compound  symmetry  case  method  remark  result  lab value
6H-ZnS  No. 186  tellurium at the zinc position (site 2 of 3), 1 in 24  HSE06  -  computed largest eigenvalue gap in the neighborhood of the Fermi level 1.586 eV; computed gap between the highest occupied and lowest unoccupied levels 1.586 eV  undoped ZnS (6H, P63mc): band gap = 3.84 eV
Sr$_{2}$Rh$_{4}$GeSb$_{3}$  No. 115  neutral rhodium monovacancy (site 1 of 3), 30-atom cell  SCAN+rVV10  -  N(E) within ~0.4 eV of E$_{F}$ 0.567 states/eV per atom  -
monoclinic LiBaPO$_{4}$  -  -  HSE06  -  computed largest eigenvalue gap in the neighborhood of the Fermi level 6.354 eV; computed gap between the highest occupied and lowest unoccupied levels 6.354 eV  -
La2MnRh4Ge3  P-4m2  neutral La vacancy, 30-atom cell, from the pure elements  r2SCAN  not the ground state  E$_{f}$ 4.2 eV  -
LaNiRhSn$_{2}$ (100) surface  No. 129  4.4 Å film  HSE06  -  vacuum work function 3.9 eV  -
Fe$_{4}$NiAl$_{5}$  No. 123  -  PBEsol+DMFT  -  computed band gap 0.0 eV  -
Ta$_{3}$Pd$_{7}$Au$_{2}$  No. 139  -  HSE03  -  N(E) within ~0.4 eV of E$_{F}$ 0.397 states/eV per atom  -
In$_{2}$S$_{2}$Se  -  antimony at the selenium position in a sheet, 25% Sb  LAK  doubtful: the moment doesn't fit the electron count, so bands are partly filled on this k-mesh  total spin moment m$_{s}$ of the cell 0.778 Bohr magnetons; maximum local spin moment 0.188 Bohr magnetons  -